## ordered In0.4Ga0.2Al0.4P (Cm), point defect Vac_P[0] (site 1 of 5), 30-site supercell, all Δμ = 0 relative to the elemental phases
DFT (PBEsol) results
E_f: 2.4 eV

## α-GeTe (R3m), (11-20) surface, 6.2 Å film
HSE06@PBE results
computed direct band gap: 1.043 eV

## CrOCl (Pmmn), sheet, 2 layers
LDA (VWN) results
net spin moment: 1.0 μB per atom

## ordered InTe0.5Se0.5 (R3m), 2D form, 1L
PBEsol+D3 results
remark: doubtful: it includes the strain energy of another functional's geometry
ΔH_f: -0.3 eV per atom

## GaAl2 (C2/m)
DFT (PBEsol) results
atomic volume: 17 A^3/atom

## In2CN (R-3m), (11-20) face, 10.0 Å thick film
DFT (PBE) results
average nearest-neighbor distance: 2.315 Å
extent of the slab's atomic coordinates along the surface normal: 8.342 Å
minimum distance between any two atoms: 2.219 Å

## ordered Ta0.4Nb0.6N (Amm2), (010) face, 14.8 Å thick film
DFT (PBE) results
average nearest-neighbor distance: 2.185 Å
extent of the slab's atomic coordinates along the surface normal: 13.11 Å
minimum distance between any two atoms: 2.053 Å

## Sr2ZrSnO6 (I4/m), (100) face, 8.7 Å thick film
rigid-ion Morse (force field) results
E_surf: 1.8 J m⁻²

## TiSiC2 (P3m1), (11-20) face, 4.9 Å thick film
DFT (PBE) results
ionization potential: 4.1 eV

## ordered Zr0.5Ti0.5O2 (C2/m)
rigid-ion Morse (force field) results
atomic volume: 13 A^3/atom

## ordered HfSnS1.5Se2.5 (Pm), point defect Vac_Se[0] (site 4 of 5), 24-atom host supercell
DFT (PBE) results
remark: doubtful
net μ_spin per cell: 0.222 μ_B
largest atomic spin magnetic moment: 0.055 μ_B

## Ge2SiC (Pmn21), (100) face, 9.3 Å thick film
DFT-LDA results
average DOS within approximately ±0.2 eV of the Fermi level: 0.263 states/eV per atom

## Mg4Se3S (Pm-3m), Cl substituting for S, 1 in 4
hybrid DFT (HSE06) results
computed maximum gap around the Fermi energy: 2.762 eV
computed gap between the highest occupied and lowest unoccupied levels: 0.000 eV

## BeCl2 (P-3m1), 2D form, 3 layers thick
PBE+D3(BJ) results
computed direct band gap: 6.270 eV

## Sr3SeTe2 (P-6m2), point defect Vac_Sr[0] (next to 6 Te), 24-atom host supercell
HSE03 results
computed maximum gap around the Fermi energy: 2.197 eV
computed gap between the highest occupied and lowest unoccupied levels: 0.000 eV
net μ_spin per cell: 2 μ_B
largest atomic spin magnetic moment: 0.182 μ_B

## InAlSb2 (P3m1), (11-20) surface, 4.5 Å film
revPBE results
computed bandgap energy: 1.6 eV